DFT results

Task: estimate the a study of an altermagnet's splitting in HSE06 (with r²SCAN+rVV10's k-mesh correction) result for Br3 Cr1 K1 [#9].
Answer: mean altermagnetic splitting in HSE06 0.067 eV

Q: What does a study of an altermagnet's splitting in HSE06 (with r²SCAN+U's k-mesh correction) give for Cl1 F2 Mo1 [#141]?
A: The mean altermagnetic splitting in HSE06 is 0.086 eV.

Q: What does a study of an altermagnet's splitting in HSE06 (with r²SCAN's k-mesh correction) give for Cu2 La2 O5 [#13]?
A: The mean altermagnetic splitting in HSE06 is 0.113 eV.

Task: estimate the a test of r²SCAN's magnetic order (no splitting calculated) result for Li1 Na1 O4 [#5].
Answer: mean altermagnetic splitting in HSE06 0.000 eV